compound	symmetry	system	expt.	theory	result
Hf3N8Si3	R-3m	-	-	r²SCAN	conduction-band effective mass 0.50 m_0
Be4CdMgTe6	P3	-	-	r²SCAN	mean clamped-ion dielectric constant 6.628; polarization-averaged long-wavelength refractive index 2.574; birefringence Δn (n_e − n_o) 0.034
Cd3HgSeTe3	R3m	-	-	r²SCAN	harmonic mean of the directional hole effective masses 0.131 m_0
In2S3	Imm2	+2% uniaxial strain along [100]	unstrained In2S3 (I41/amd): density = 4.63 g/cm³	r²SCAN	cell parameter a 4.046 Å; cell length b 12.11 Å; c lattice constant 5.497 Å; theoretical density 4.016 g cm⁻³; mean nearest-neighbor separation 2.442 Å; shortest S nearest-neighbour distance 2.396 Å